First-principles data

* TmOI in P4/nmm, Mg on Tm's site: r2SCAN+rVV10 with HSE06 band edges (remark: further charges may be stable) unpaired electron count excluding 4f shells at charge 0 1, unpaired electron count excluding 4f shells at charge -1 0.00
* K2AuP in Cmcm, no. 63, point defect Tm_Au: r2SCAN+rVV10 with HSE06 band edges unpaired electron count excluding 4f shells at charge +2 0.00, unpaired electron count excluding 4f shells at charge +1 1, unpaired electron count excluding 4f shells at charge 0 0.00